Simulation summary

amorphous SiO2 with 4.1 OH per nm², band of the antisymmetric Si-C stretch of CH3 bonded to Si (mixed with the skeletal bend at Si bonded to two C and two O; rock of CH3 bonded to Si; one mode per cell) at the reacting site after the step O-H* + O-SiMe2(NMe2)* → (O)2SiMe2* + HNMe2 (earlier: SiMe2(NMe2)2 binds at O-H and loses NMe2 as HNMe2), 1.5 nm² cell by PBEsol (remark: not checked against measurements; one small patch, and a learned potential made the glass; the product may have lower forms; rough, from few k-points) -> infrared intensity per cell, sum of the two in-plane polarizations 190 km/mol
clean Si(001)-(2×1) surface, band of the As-H stretch of AsH2 bonded to Si (the higher in wavenumber of 2 such; one mode per cell) at the reacting site after the step AsH3(g) → AsH2* + H* (at neighbouring atoms of two dimers in one row (bare Si and bare Ge)), 2.4 nm² cell by PBEsol (remark: not checked against measurements; the product may have lower forms) -> per-cell infrared absorption intensity for light polarized normal to the surface 2.4 km/mol
β-Si<sub>3</sub>N<sub>4</sub>(0001) with surface densities of 6.0 nm⁻² for NH<sub>2</sub> and 6.0 nm⁻² for NH, band of the scissor of NH2 bonded to Mo and Si (one mode per cell) at the reacting site after the step Mo(CO)6 → Mo(CO)5* + CO, 1.5 nm² cell by rev-vdW-DF2 (remark: not checked against measurements; the product may have lower forms) -> per-cell infrared absorption intensity for light polarized normal to the surface 0.9 km/mol